First-principles data

Compound & Space group & System & Theory & Result & expt. \\
\hline
MnTe & Cmc2$_{1}$, no. 36 & - & DFT (PBEsol) & unit-cell parameter a 4.378 angstrom; unit cell dimension b 7.371 angstrom; c-axis lattice parameter 7.186 angstrom; theoretical density 5.228 g/cm^3; ⟨d$_{NN}$⟩ 2.653 angstrom; shortest Te nearest-neighbour distance 2.653 angstrom & MnTe (hexagonal, P63/mmc): density = 6 g/cm³ (298 K) \\
Ni$_{5}$Al$_{3}$ & Cmmm, no. 65 & - & DFT (r2SCAN) & unit-cell parameter a 6.589 angstrom; unit cell dimension b 7.391 angstrom; c-axis lattice parameter 3.725 angstrom; theoretical density 6.854 g/cm^3; ⟨d$_{NN}$⟩ 2.430 angstrom; shortest Ni nearest-neighbour distance 2.376 angstrom & density = 6.7 g/cm³ \\
Ca$_{2}$Mg$_{2}$Au$_{4}$AlGa & C222, no. 21 & (010) biaxial strain, ε = -4.5% & DFT (r2SCAN) & unit-cell parameter a 5.656 angstrom; unit cell dimension b 12.62 angstrom; c-axis lattice parameter 5.655 angstrom; theoretical density 8.340 g/cm^3; ⟨d$_{NN}$⟩ 2.738 angstrom; shortest Al nearest-neighbour distance 2.623 angstrom & - \\
1T-HfSe$_{2}$ & P$\bar{3}$m1, no. 164 & ε_[0001] = -1%, uniaxial & r²SCAN+D3(BJ) & unit-cell parameter a 3.746 angstrom; c-axis lattice parameter 6.137 angstrom; theoretical density 7.491 g/cm^3; ⟨d$_{NN}$⟩ 2.661 angstrom; shortest Hf nearest-neighbour distance 2.661 angstrom; longest Hf bond length in the first coordination shell 2.661 angstrom & unstrained HfSe2 (P-3m1): density = 7.46 g/cm³; unstrained HfSe2 (octahedral coordination, P-3m1): a = 3.748, c = 6.159 Å \\
KNa$_{2}$TlBrCl$_{3}$ & Pm, no. 6 & (001) biaxial strain, ε = -1.5% & hybrid DFT (HSE06) & unit-cell parameter a 7.324 angstrom; unit cell dimension b 4.233 angstrom; c-axis lattice parameter 7.693 angstrom; theoretical density 3.490 g/cm^3; ⟨d$_{NN}$⟩ 2.946 angstrom; shortest Br nearest-neighbour distance 2.977 angstrom & - \\
SO$_{2}$ & P1, no. 1 & pressure: 2 GPa & HSE06+D3 & unit-cell parameter a 3.784 angstrom; unit cell dimension b 4.746 angstrom; c-axis lattice parameter 5.826 angstrom; theoretical density 2.191 g/cm^3; ⟨d$_{NN}$⟩ 1.422 angstrom; shortest S nearest-neighbour distance 1.419 angstrom & SO2 (phase not stated) at ambient pressure: density = 1.928 g/cm³ (82 K) \\
Li$_{3}$ClI$_{2}$ & Imm2, no. 44 & (001) biaxial strain, ε = +0.75% & DFT (r2SCAN) & unit-cell parameter a 4.373 angstrom; unit cell dimension b 13.17 angstrom; c-axis lattice parameter 5.921 angstrom; theoretical density 3.021 g/cm^3; ⟨d$_{NN}$⟩ 2.518 angstrom; shortest Li nearest-neighbour distance 2.378 angstrom & - \\
Ag$_{3}$Cu$_{2}$In & P$\bar{6}$m2, no. 187 & - & DFT (r2SCAN) & unit-cell parameter a 2.930 angstrom; c-axis lattice parameter 13.24 angstrom; theoretical density 9.541 g/cm^3; ⟨d$_{NN}$⟩ 2.734 angstrom & - \\
CsBeBr$_{3}$ & Cmc2$_{1}$, no. 36 & - & hybrid DFT (HSE06) & unit-cell parameter a 7.594 angstrom; unit cell dimension b 15.28 angstrom; c-axis lattice parameter 6.281 angstrom; theoretical density 3.477 g/cm^3; ⟨d$_{NN}$⟩ 2.469 angstrom; mean separation ⟨d⟩ between cesium and its 8 closest neighbors 3.799 angstrom & - \\
InAl$_{2}$P$_{2}$Sb & P3m1, no. 156 & (0001) biaxial strain, ε = +2.4% & DFT (r2SCAN) & unit-cell parameter a 4.197 angstrom; c-axis lattice parameter 10.12 angstrom; theoretical density 3.791 g/cm^3; ⟨d$_{NN}$⟩ 2.496 angstrom; shortest In nearest-neighbour distance 2.552 angstrom; longest In bond length in the first coordination shell 2.715 angstrom & - \\
LiSrAs & P4/nmm, no. 129 & - & hybrid DFT (HSE06) & unit-cell parameter a 4.467 angstrom; c-axis lattice parameter 7.005 angstrom; theoretical density 4.027 g/cm^3; ⟨d$_{NN}$⟩ 2.862 angstrom; mean separation ⟨d⟩ between lithium and its 4 closest neighbors 2.708 angstrom & - \\
CuAlTe$_{2}$ & Pm, no. 6 & pressure: 0.5 GPa & r²SCAN+D3(BJ) & unit-cell parameter a 4.072 angstrom; unit cell dimension b 4.067 angstrom; c-axis lattice parameter 6.186 angstrom; theoretical density 5.604 g/cm^3; ⟨d$_{NN}$⟩ 2.632 angstrom; shortest Al nearest-neighbour distance 2.635 angstrom & CuAlTe2 (chalcopyrite, I-42d) at ambient pressure: density = 5.5 g/cm³ \\
chalcopyrite AgGaS2 & I-42d & +1.5% uniaxial strain along [001] & DFT (r2SCAN) & unit-cell parameter a 5.722 angstrom; c-axis lattice parameter 10.55 angstrom; theoretical density 4.649 g/cm^3; ⟨d$_{NN}$⟩ 2.355 angstrom; shortest Ag nearest-neighbour distance 2.554 angstrom; longest Ag bond length in the first coordination shell 2.554 angstrom & unstrained AgGaS2 (chalcopyrite, I-42d): a = 5.755, c = 10.28 Å (298 K), density = 4.7 g/cm³ (298 K) \\
Zr$_{3}$S$_{3}$Se$_{2}$Te & Cm, no. 8 & (001) biaxial strain, ε = -0.75% & r²SCAN+D3(BJ) & unit-cell parameter a 19.35 angstrom; unit cell dimension b 3.733 angstrom; c-axis lattice parameter 6.273 angstrom; theoretical density 4.809 g/cm^3; ⟨d$_{NN}$⟩ 2.610 angstrom; shortest Se nearest-neighbour distance 2.657 angstrom & - \\
N & P6$_{3}$/mmc, no. 194 & pressure: 0.5 GPa & HSE06+D3 & unit-cell parameter a 3.542 angstrom; theoretical density 1.180 g/cm^3; ⟨d$_{NN}$⟩ 1.102 angstrom & N2 (hexagonal, P63/mmc) at ambient pressure: a = 4.03, c = 6.59 Å (39 K); N2 (β, hexagonal, P63/mmc) at ambient pressure: density = 0.995 g/cm³ (X-ray) \\
Mg$_{3}$Ga$_{2}$O$_{6}$ & R3m, no. 160 & (0001) biaxial strain, ε = -1.6% & DFT (r2SCAN) & unit-cell parameter a 3.164 angstrom; c-axis lattice parameter 41.16 angstrom; theoretical density 4.304 g/cm^3; ⟨d$_{NN}$⟩ 1.933 angstrom; shortest Mg nearest-neighbour distance 1.929 angstrom; longest Mg bond length in the first coordination shell 1.971 angstrom & - \\